Simulation summary

| formula | symmetry | method | result |
|---|---|---|---|
| rubidium manganese bromide (Rb₃MnBr₅) | No. 140 | r2SCAN+U+rVV10 | electron band mass 0.93 m_0 |
| nickel gallium boride (Ni₆Ga₂B) | No. 225 | r²SCAN | average Ni Bader charge -0.13 e; average Ga Bader charge 0.48 e; average B Bader charge -0.17 e |